Ga7 P5 Sb2 (#160) / DFT-PBEsol / ΔE_f -0.26 eV/atom
Pt2 S6 Se1 Sn2 Te1 (#8) / vdW-DF2 / hole conductivity effective mass (directional harmonic mean) 0.318 m₀ / E_mix (ref. SnPtS3Se and SnPtS3Te, both Pm) 1.641 meV per atom